A pair of O atoms occupying interstitial sites in cubic aluminum (#225) (108-atom host supercell) was studied in RPBE on rescaled r²SCAN geometries (remark: not checked against measurements; takes r2SCAN's k-mesh correction, which is too large for this functional; only an order of magnitude, with no vibrational entropy), where its log10 of the equilibrium association constant K = [XY]/([X][Y]) in dilute solution at 100 °C (pair and free-solute concentrations per host atom) equals 4.3 and its log10 of the equilibrium association constant K = [XY]/([X][Y]) in dilute solution at 400 °C (pair and free-solute concentrations per host atom) equals 2.6. Within r2SCAN, interstitial C paired with interstitial O in tetragonal copper dialuminide (#140) (θ-phase supercell with 96 lattice sites) (remark: not checked against measurements; only an order of magnitude, with no vibrational entropy) is found to have a log10 of the equilibrium association constant K = [XY]/([X][Y]) in dilute solution at 100 °C (pair and free-solute concentrations per host atom) of 2.7 and a log10 of the equilibrium association constant K = [XY]/([X][Y]) in dilute solution at 400 °C (pair and free-solute concentrations per host atom) of 2.0. The Ru_Cu + B_i defect complex in cubic copper (#225) (108-atom host supercell) was studied in r2SCAN (remark: not checked against measurements; the lone B has another site of nearly the same energy; only an order of magnitude, with no vibrational entropy), where its log10 of the equilibrium association constant K = [XY]/([X][Y]) in dilute solution at 100 °C (pair and free-solute concentrations per host atom) equals 12.4 and its log10 of the equilibrium association constant K = [XY]/([X][Y]) in dilute solution at 400 °C (pair and free-solute concentrations per host atom) equals 7.2. The Ti_Ir + C_i defect complex in cubic iridium (#225) (108-atom host supercell) was studied in r2SCAN (remark: not checked against measurements; the interaction reaches far, so further shells and periodic images may matter; only an order of magnitude, with no vibrational entropy), where its log10 of the equilibrium association constant K = [XY]/([X][Y]) in dilute solution at 100 °C (pair and free-solute concentrations per host atom) equals 5.0 and its log10 of the equilibrium association constant K = [XY]/([X][Y]) in dilute solution at 400 °C (pair and free-solute concentrations per host atom) equals 3.2.